compound	space group	case	measured	theory	remark	result
MnFe3N	Pm-3m	-3% uniaxial strain along [110], other dimensions held	-	PBEsol	doubtful	average DOS within approximately ±0.2 eV of the Fermi level 1.039 states/eV per atom; electron spin polarization in an energy window around EF 17.19 %; maximum atom-resolved spin moment 3.559 μB; strain energy Es -31.00 meV/atom; uniaxial stress (tension positive) 0.986 GPa
ordered Ga0.5Al0.5N	P3m1, #156	-	-	PBEsol	-	calculated E_gap 2.7 eV
CuPt-type In0.5Ga0.5As	-	-0.5% equibiaxial strain in (0001)	-	PBE	-	strain energy Es 0.489 meV/atom; average in-plane normal stress (+ tensile, − compressive) -0.590 GPa
HfGeO4 (hafnium germanate)	I-4m2, #119	-	-	PBE	-	calculated E_gap 2.7 eV
hollandite RbRu4O8	-	+1.2% equibiaxial strain in (001)	-	PBEsol	-	length of lattice vector a 9.985 Å; c-axis length 3.128 Å; mass per unit volume 6.578 g/cm^3; average nearest-neighbor distance 2.036 Å; shortest Ru–neighbor distance in the first coordination shell 1.927 Å; longest Ru–neighbour distance in the first coordination sphere 2.038 Å
luzonite Ga0.75Al0.25As	P-43m, #215	under an applied pressure of 6 GPa	-	GFN1-xTB (tight binding)	-	volume 22 Å^3/atom
ordered Ge0.5Si0.5O2	Cmmm, #65	-	-	GW (G0W0 from PBE)	-	calculated E_gap 4.9 eV
ordered Cs0.5Rb0.5Br	P4/mmm, #123	keeping the CsRbCl2 lattice	-	PBE	-	effective mass of electrons 0.38 m0
Fe-Pt-Pd-Ni compound FePtPd3Ni3	P-4m2, #115	-	-	SevenNet-0 (machine-learned potential)	-	bulk modulus B0 189 GPa
lead titanium tin oxide (Pb3Ti2SnO9)	Pm, #6	+1.5% equibiaxial strain in (001)	-	r²SCAN	-	longest Ti–neighbour distance in the first coordination sphere 2.281 Å; ε⊥ (normal to the (001) plane) -1.018 %
MgSiO3 (magnesium metasilicate)	R32, #155	-	MgSiO3 (orthoenstatite, Pbca): formation enthalpy -1546.3 kJ/mol (298 K, calorimetry)	PBE	-	ΔHf -2.6 eV atom⁻¹
ordered HgS0.5Te0.5	P-4m2, #115	ε_[001] = +1%, uniaxial	-	PET-OMAD-S+D3(BJ) (machine-learned potential)	-	volume 29 Å^3/atom
ordered SnS1.25Se0.75	R3m, #160	-1.6% equibiaxial strain in (0001)	-	MACE-MPA-0 (machine-learned potential)	-	volume 25 Å^3/atom
nickel tin silicide (Ni3Sn3Si)	Cm, #8	-	-	WC	-	average DOS within approximately ±0.2 eV of the Fermi level 0.398 states/eV per atom
yttrium scandium indium nitride (YSc3InN5)	R3m, #160	+2.4% equibiaxial strain in (0001)	-	PBEsol	-	volume 13 Å^3/atom
hafnium niobium nitride (HfNbN2)	P-6m2, #187	keeping the HfZrN2 lattice	-	r²SCAN	-	average nearest-neighbor distance 2.270 Å; mean Nb-site bond distance (CN = 6) 2.262 Å